Computed values

Crystal & Symmetry & System & Theory & Remark & Result \\
\hline
CaAs2O6 & P-31m & interstitial H & the study of a defect in DD-RSH-CAM (with r2SCAN+rVV10's lattice and size correction) & - & E$_C$ − E$_D$ of interstitial hydrogen (DD-RSH-CAM) 1.90 eV; E$_A$ − E$_{VBM}$ of the defect (DD-RSH-CAM) 6.06 eV; min(E$_T$ − E$_V$, E$_C$ − E$_T$) for the deepest defect level in DD-RSH-CAM 1.90 eV; formation energy of interstitial H⁺ with the Fermi level at the valence band maximum (DD-RSH-CAM, H$_2$ gas reference) -3.92 eV \\
perovskite calcium metastannate & - & $\mathrm{H_{i}}$ & a hydrogen-like model (on r2SCAN+rVV10's band mass) & a hydrogen-like estimate & E$_C$ − E$_D$ of interstitial hydrogen (DD-RSH-CAM) 0.02 eV; min(E$_T$ − E$_V$, E$_C$ − E$_T$) for the deepest defect level in DD-RSH-CAM 0.02 eV \\
orthorhombic Ga$_2$O$_3$ (gallium sesquioxide) & #62 & $\mathrm{H_{i}}$ & the study of a defect in DD-RSH-CAM (on r2SCAN+rVV10's structures) & - & E$_C$ − E$_D$ of interstitial hydrogen (DD-RSH-CAM) 0.26 eV; E$_A$ − E$_{VBM}$ of the defect (DD-RSH-CAM) 5.50 eV; min(E$_T$ − E$_V$, E$_C$ − E$_T$) for the deepest defect level in DD-RSH-CAM 0.26 eV \\
GaP6N11 & Cm & interstitial H & the study of a defect in DD-RSH-CAM (with r2SCAN+rVV10's lattice and size correction) & - & E$_C$ − E$_D$ of interstitial hydrogen (DD-RSH-CAM) 0.76 eV; E$_A$ − E$_{VBM}$ of the defect (DD-RSH-CAM) 3.01 eV; min(E$_T$ − E$_V$, E$_C$ − E$_T$) for the deepest defect level in DD-RSH-CAM 0.76 eV; formation energy of interstitial H⁺ with the Fermi level at the valence band maximum (DD-RSH-CAM, H$_2$ gas reference) -0.99 eV \\
monoclinic Sn$_3$O$_4$F$_4$ & #15 & $\mathrm{H_{i}}$ & the study of a defect in DD-RSH-CAM (with r2SCAN+rVV10's lattice and size correction) & - & E$_C$ − E$_D$ of interstitial hydrogen (DD-RSH-CAM) 0.19 eV; min(E$_T$ − E$_V$, E$_C$ − E$_T$) for the deepest defect level in DD-RSH-CAM 0.19 eV; formation energy of interstitial H⁺ with the Fermi level at the valence band maximum (DD-RSH-CAM, H$_2$ gas reference) -5.00 eV \\
tetragonal NbTlK$_3$O$_3$F$_3$ & #107 & $\mathrm{H_{i}}$ & the study of a defect in DD-RSH-CAM (on r2SCAN+rVV10's structures) & - & E$_C$ − E$_D$ of interstitial hydrogen (DD-RSH-CAM) 0.07 eV; E$_A$ − E$_{VBM}$ of the defect (DD-RSH-CAM) 4.37 eV; min(E$_T$ − E$_V$, E$_C$ − E$_T$) for the deepest defect level in DD-RSH-CAM 0.07 eV \\
triclinic Al$_2$Ge$_5$O$_{13}$ & #2 & $\mathrm{H_{i}}$ & the study of a defect in DD-RSH-CAM (with r2SCAN+rVV10's lattice and size correction) & - & E$_C$ − E$_D$ of interstitial hydrogen (DD-RSH-CAM) 0.51 eV; E$_A$ − E$_{VBM}$ of the defect (DD-RSH-CAM) 5.71 eV; min(E$_T$ − E$_V$, E$_C$ − E$_T$) for the deepest defect level in DD-RSH-CAM 0.51 eV; formation energy of interstitial H⁺ with the Fermi level at the valence band maximum (DD-RSH-CAM, H$_2$ gas reference) -3.01 eV \\
cubic Li$_3$GaN$_2$ (lithium gallium nitride) & #206 & $\mathrm{H_{i}}$ & the study of a defect in DD-RSH-CAM (with r2SCAN's lattice and size correction) & - & E$_C$ − E$_D$ of interstitial hydrogen (DD-RSH-CAM) 1.42 eV; E$_A$ − E$_{VBM}$ of the defect (DD-RSH-CAM) 3.09 eV; min(E$_T$ − E$_V$, E$_C$ − E$_T$) for the deepest defect level in DD-RSH-CAM 1.42 eV; formation energy of interstitial H⁺ with the Fermi level at the valence band maximum (DD-RSH-CAM, H$_2$ gas reference) -1.06 eV \\
orthorhombic Sn$_2$Ca$_2$SrO$_7$ & #36 & $\mathrm{H_{i}}$ & the study of a defect in DD-RSH-CAM (in r2SCAN+rVV10's lattice) & - & E$_C$ − E$_D$ of interstitial hydrogen (DD-RSH-CAM) 0.51 eV; E$_A$ − E$_{VBM}$ of the defect (DD-RSH-CAM) 5.28 eV; min(E$_T$ − E$_V$, E$_C$ − E$_T$) for the deepest defect level in DD-RSH-CAM 0.51 eV; formation energy of interstitial H⁺ with the Fermi level at the valence band maximum (DD-RSH-CAM, H$_2$ gas reference) -3.32 eV \\
monoclinic Pb$_2$O$_3$ (dilead trioxide) & #14 & $\mathrm{H_{i}}$ & a hydrogen-like model (on r2SCAN+rVV10's band mass) & a hydrogen-like estimate & E$_C$ − E$_D$ of interstitial hydrogen (DD-RSH-CAM) 0.05 eV; min(E$_T$ − E$_V$, E$_C$ − E$_T$) for the deepest defect level in DD-RSH-CAM 0.05 eV \\
monoclinic As$_2$O$_5$ (arsenic anhydride) & #15 & $\mathrm{H_{i}}$ & the study of a defect in DD-RSH-CAM (with r2SCAN+rVV10's lattice and size correction) & - & E$_C$ − E$_D$ of interstitial hydrogen (DD-RSH-CAM) 0.67 eV; E$_A$ − E$_{VBM}$ of the defect (DD-RSH-CAM) 5.24 eV; min(E$_T$ − E$_V$, E$_C$ − E$_T$) for the deepest defect level in DD-RSH-CAM 0.67 eV; formation energy of interstitial H⁺ with the Fermi level at the valence band maximum (DD-RSH-CAM, H$_2$ gas reference) -4.27 eV \\
Na6Sr4TaSbO12 & F222 & interstitial H & the study of a defect in DD-RSH-CAM (on r2SCAN's structures) & - & E$_C$ − E$_D$ of interstitial hydrogen (DD-RSH-CAM) 1.32 eV; E$_A$ − E$_{VBM}$ of the defect (DD-RSH-CAM) 5.23 eV; min(E$_T$ − E$_V$, E$_C$ − E$_T$) for the deepest defect level in DD-RSH-CAM 1.32 eV \\
monoclinic In$_2$BiO$_3$F$_3$ & #14 & $\mathrm{H_{i}}$ & a hydrogen-like model (on r2SCAN+rVV10's band mass) & a hydrogen-like estimate & E$_C$ − E$_D$ of interstitial hydrogen (DD-RSH-CAM) 0.02 eV; min(E$_T$ − E$_V$, E$_C$ − E$_T$) for the deepest defect level in DD-RSH-CAM 0.02 eV \\
tetragonal InMg$_4$LiO$_6$ & #129 & $\mathrm{H_{i}}$ & the study of a defect in DD-RSH-CAM (with r2SCAN+rVV10's lattice and size correction) & - & E$_C$ − E$_D$ of interstitial hydrogen (DD-RSH-CAM) 0.70 eV; E$_A$ − E$_{VBM}$ of the defect (DD-RSH-CAM) 5.46 eV; min(E$_T$ − E$_V$, E$_C$ − E$_T$) for the deepest defect level in DD-RSH-CAM 0.70 eV; formation energy of interstitial H⁺ with the Fermi level at the valence band maximum (DD-RSH-CAM, H$_2$ gas reference) -2.30 eV \\
monoclinic Al$_5$GaIn$_5$ScO$_{18}$ & #8 & $\mathrm{H_{i}}$ & the study of a defect in DD-RSH-CAM (with r2SCAN's lattice and size correction) & - & E$_C$ − E$_D$ of interstitial hydrogen (DD-RSH-CAM) 0.44 eV; E$_A$ − E$_{VBM}$ of the defect (DD-RSH-CAM) 5.73 eV; min(E$_T$ − E$_V$, E$_C$ − E$_T$) for the deepest defect level in DD-RSH-CAM 0.44 eV; formation energy of interstitial H⁺ with the Fermi level at the valence band maximum (DD-RSH-CAM, H$_2$ gas reference) -3.77 eV \\
orthorhombic HgLi$_2$GeO$_4$ & #31 & $\mathrm{H_{i}}$ & a hydrogen-like model (on r2SCAN's band mass) & a hydrogen-like estimate & E$_C$ − E$_D$ of interstitial hydrogen (DD-RSH-CAM) 0.05 eV; min(E$_T$ − E$_V$, E$_C$ − E$_T$) for the deepest defect level in DD-RSH-CAM 0.05 eV \\
rhombohedral HgCaO$_2$ & #166 & $\mathrm{H_{i}}$ & the study of a defect in DD-RSH-CAM (with r2SCAN's lattice and size correction) & - & E$_C$ − E$_D$ of interstitial hydrogen (DD-RSH-CAM) 1.69 eV; E$_A$ − E$_{VBM}$ of the defect (DD-RSH-CAM) 3.97 eV; min(E$_T$ − E$_V$, E$_C$ − E$_T$) for the deepest defect level in DD-RSH-CAM 1.69 eV; formation energy of interstitial H⁺ with the Fermi level at the valence band maximum (DD-RSH-CAM, H$_2$ gas reference) -2.72 eV \\
tetragonal InMg$_6$LiO$_8$ & #139 & $\mathrm{H_{i}}$ & the study of a defect in DD-RSH-CAM (with r2SCAN+rVV10's lattice and size correction) & - & E$_C$ − E$_D$ of interstitial hydrogen (DD-RSH-CAM) 0.49 eV; E$_A$ − E$_{VBM}$ of the defect (DD-RSH-CAM) 5.85 eV; min(E$_T$ − E$_V$, E$_C$ − E$_T$) for the deepest defect level in DD-RSH-CAM 0.49 eV; formation energy of interstitial H⁺ with the Fermi level at the valence band maximum (DD-RSH-CAM, H$_2$ gas reference) -2.88 eV \\
double perovskite tricalcium tungstate & - & $\mathrm{H_{i}}$ & the study of a defect in DD-RSH-CAM (with r2SCAN's lattice and size correction) & - & E$_C$ − E$_D$ of interstitial hydrogen (DD-RSH-CAM) 1.38 eV; E$_A$ − E$_{VBM}$ of the defect (DD-RSH-CAM) 5.80 eV; min(E$_T$ − E$_V$, E$_C$ − E$_T$) for the deepest defect level in DD-RSH-CAM 1.38 eV; formation energy of interstitial H⁺ with the Fermi level at the valence band maximum (DD-RSH-CAM, H$_2$ gas reference) -3.38 eV \\
SrZnBeO3 & Cc & interstitial H & the study of a defect in DD-RSH-CAM (on r2SCAN's structures) & - & E$_C$ − E$_D$ of interstitial hydrogen (DD-RSH-CAM) 1.53 eV; E$_A$ − E$_{VBM}$ of the defect (DD-RSH-CAM) 5.00 eV; min(E$_T$ − E$_V$, E$_C$ − E$_T$) for the deepest defect level in DD-RSH-CAM 1.53 eV \\